1. MgCd5ZnTe7 (magnesium cadmium zinc telluride) [R3m], S substitutional on Te (S_Te) (site 5 of 7), 1/21 substitution: mBEEF (remark: doubtful: it includes the strain energy of another functional's geometry) ΔE_sub -0.44 eV
2. HfTi3Al2 [P-3m1], Nb substituting for Hf, 1 in 6: GGA-PBEsol ΔE_sub 0.05 eV
3. Ga2S3, Co substituting for Ga (6-fold site) in a sheet, 1 in 16: GGA-PBEsol ΔE_sub 0.60 eV
4. Ir2AuZn3 [P4/mmm], Mg substituting for Zn (next to 4 Au, 4 Ir and 6 Zn), 1 in 12: HSE ΔE_sub -0.49 eV
5. Sb3 Si1 Ti2 [P-4m2], Cd substitutional on Sb (Cd_Sb) (9-fold site), 1/12 substitution: PET-OMat-S (machine-learned potential) ΔE_sub 0.97 eV
6. Cl1 Li1 O2, S substitutional on Cl (S_Cl) in a sheet, 1/8 substitution: GGA-PBEsol ΔE_sub -2.44 eV
7. 2H-niobium(IV) selenide, Sb substitutional on Se (Sb_Se), 1/36 substitution: rVV10 ΔE_sub 1.72 eV
8. BaCaGeS4 [P21/m], N substituting for S (site 1 of 3), 1 in 16: PET-OMat-S (machine-learned potential) ΔE_sub 3.14 eV